DFT-HSE06 predicts that Ca-site Y in CaCrF5 (No. 15) (1 out of 4) (remark: doubtful: it includes the strain energy of another functional's geometry) has an energy of substitution of -0.64 eV.
r2SCAN-L predicts that BaCu2Al (R-3m) has a density of states N(E) averaged over approximately E_F ± 0.2 eV of 0.514 states/eV per atom and a mean magnitude of the group velocity on the Fermi surface of 5.645 10⁵ m/s.
DFT-HSE06 gives Cu3Mn3Se8 (No. 166) a highest spin magnetic moment among all atomic sites of 3.969 μ_B.
mBEEF predicts that the (1 0 0) surface plane of AgBaNaSe4Sn (No. 82) (11.1 Å thick film) has a VBM depth below vacuum of 5.99 eV.
DFT-HSE06 predicts that NiPd2Sc3 (No. 164) has a density of states N(E) averaged over approximately E_F ± 0.4 eV of 0.528 states/eV per atom.
DFT-PBEsol predicts that Fe substituting for Ge in Zr3GeO8 (I-42m) (1 in 4) has an energy of substitution of 2.73 eV.
DFT-r2SCAN gives the (11-20) surface plane of ordered K1.5Na1.5Bi (No. 156) (11.3 Å thick film) a VBM depth below vacuum of 3.02 eV.
MACE-MPA-0 (machine-learned potential) predicts that Co3IrNi (No. 160) has a VRH shear modulus G of 111.8 GPa, a VRH-averaged elastic modulus E of 288.0 GPa, a c11 of 429.8 GPa, a c12 of 171.1 GPa, a c13 of 116.0 GPa and a c33 of 380.9 GPa.
DFT-PBEsol predicts that the (100) surface of PdAuAg (C2) (6.9 Å film) has a surface energy per unit area of 1.25 J m⁻².
DFT-HSE06 predicts that the (001) surface of Ti2V2C3 (C2/m) (4.9 Å film) (remark: doubtful: a missing or small moment may come from starting with too little spin, or none) has a density of states N(E) averaged over approximately E_F ± 0.2 eV of 0.456 states/eV per atom.
DFT-r2SCAN predicts that Fe4RuV5 (No. 123) (remark: doubtful) has a lowest optical phonon frequency at Γ (imaginary shown as negative) of 78.68 cm⁻¹.
SevenNet-0 (machine-learned potential) predicts that a neutral H interstitial in BaZnIn6 (P4/mmm) (32-atom cell, from the pure elements) has a defect formation energy of 0.52 eV.